First-principles data

Within DFT-r2SCAN, Ag₃Pd₃RhO₈ (P1̄) is found to have a nearest neighbours (Pd–O) of 2.01 Å, a nearest neighbours (Rh–O) of 2.03 Å and a nearest neighbours (Ag–O) of 2.06 Å. Within DFT-r2SCAN, Cu₆Zn₃Si (P2₁/m) is found to have a nearest neighbours (Cu–Si) of 2.42 Å and a nearest neighbours (Cu–Zn) of 2.51 Å.